revTPSS gives orthorhombic titanium tantalum niobium silicide Ti6TaNbSi8 (space group No. 65) (remark: doubtful: it includes the strain energy of another functional's geometry) a Ti3TaSi4–Ti3NbSi4 mixing energy (Pmmm endmembers as reference) of 0.024 meV per atom.